DFT results

InNi$_{2}$Sc [Fm$\bar{3}$m], partner: Al(001), face: (1 1 0); a learned potential, on a structure that it relaxed and DFT didn't; work of adhesion to Al(001) by a learned potential, on a structure that it relaxed and DFT didn't: 2.65 J/m²; wetting ratio with Al(001) by a learned potential, on a structure that it relaxed and DFT didn't: 1.13; energy of the interface with Al(001) by a learned potential, on a structure that it relaxed and DFT didn't: 0.20 J/m²
In$_{2}$Sc$_{5}$Si [I4/mcm], partner: Al(001), face: (0 0 1); a learned potential, on a structure that it relaxed and DFT didn't; work of adhesion to Al(001) by a learned potential, on a structure that it relaxed and DFT didn't: 2.33 J/m²; wetting ratio with Al(001) by a learned potential, on a structure that it relaxed and DFT didn't: 0.994